DFT results

At the transition-state theory on optB88-vdW//r2SCAN+rVV10 level, the reaction [C2H5O]* + HfCl4 → Cl* + [C2H5O]HfCl3 at a full inhibitor layer of ethanol (bound by EtOH → C2H5O* + ½ H2; 5.4 per nm²), less one molecule per cell, on Co(0001) (clean surface) (1.47 nm² cell, gas at 10 Pa) (remark: not checked against measurements; from a constrained structure, not a true saddle; the reference layer relaxed to a lower form; the top may be a constrained point on the way into the layer; with estimated vibrations) shows an Arrhenius activation energy for reaction from the adsorbed state (250 °C) of 0.42 eV, a decadic logarithm of the rate coefficient in s⁻¹ for reaction out of the adsorbed state at 250 °C of 9.6 and a log10 of the reactive sticking coefficient at 250 °C of -3.6.

According to HSE06+D3(BJ)//r2SCAN+rVV10, 4-atom Ni cluster on α-SiO2(101) (cristobalite) with a surface F density of 4.9 nm⁻² (lowest form found, unreacted with the surface) (remark: the same calculation in r2SCAN+rVV10 missed its lab check; the program warned about an electronic state) has a per-atom atomization energy of the supported cluster, to free atoms and the bare surface of 1.65 eV.